First-principles data

r2SCAN run on Sr₄Au₅Ge₃ [Cm] finished: avg. Bader vol. (Sr) = 18.5 Å^3, avg. Bader vol. (Au) = 28.4 Å^3, avg. Bader vol. (Ge) = 23.5 Å^3